Calculated properties

Compound	Symmetry	System	Functional	Remark	Result
WSi2	I4/mmm	Be migration by the interstitial mechanism	r2SCAN	-	Bader charge on Be at the saddle point 1.38 e; local magnetic moment on Be in the transition state 0 μ_B; saddle-point relaxation volume 14.1 Å3; minimum Be-W distance at the transition state 2.03 Å; minimum Be-Si distance at the transition state 2.07 Å
VN	P-6m2	Be migration by the vacancy mechanism, on N's site, paired with a vacancy of N	r2SCAN	a structure wasn't relaxed in its final electronic state	net atomic charge of Be from Bader analysis, lowest-energy state 0.22 e; μ(Be) in the lowest-energy state 0.04 μ_B; relaxation volume in the lowest-energy state 5.6 Å3; shortest Be–N interatomic distance in the most stable configuration 1.62 Å; shortest Be–V interatomic distance in the most stable configuration 2.11 Å
4H-CSi	-	nearest-neighbor Be(Si)–Sc(Si) pair, 4H polytype, charge -1, on the Si site with 4 C at 1.88 to 1.89 Å, atom: Be with 4 C at 1.77 to 2.08 Å, part of the defect	r2SCAN	HSE06 may give another structure	QTAIM atomic charge of Be in the ground state 1.63 e
NNb	P-6m2, hexagonal	Be(Nb)	r2SCAN	-	q_Bader(Be) 1.65 e; μ(Be) 0.03 μ_B; defect relaxation volume -3.1 Å3; shortest beryllium-nitrogen distance 1.81 Å; shortest beryllium-niobium distance 2.29 Å
β-Ga2O3	-	nearest-neighbor Be(Ga)–C(O) pair, charge +3, on the Ga site with 6 O at 1.94 to 2.07 Å and the O site with 4 Ga at 1.87 to 2.07 Å, atom: Be with 4 O at 1.56 to 1.82 Å and 2 Ga at 2.53 Å, part of the defect	r2SCAN	-	QTAIM atomic charge of Be in the ground state 1.74 e